Fe$_5$Ge (P4/mmm) by DFT (LDA) -> N(E) within ~0.2 eV of E$_F$ 0.850 states/eV per atom, spin polarisation in the vicinity of the Fermi level -40.25 %, maximum local spin moment 2.498 μ_B
ScZr5 (Cm), at 0.5 GPa by DFT-r2SCAN -> N(E) within ~0.2 eV of E$_F$ 0.714 states/eV per atom